{"compound": "bixbyite In2O3", "space_group": "Ia-3", "system": "Ca on In's site, charge +1, spin 1, on the In site with 6 O at a mean 2.18 Å, about Ci symmetry", "method": "PBEsol on HSE06 geometries", "remark": "a lower, rearranged state exists", "total calcium spin population [electrons]": -0.01, "total indium spin population [electrons]": -0.03, "total oxygen spin population [electrons]": 2.04}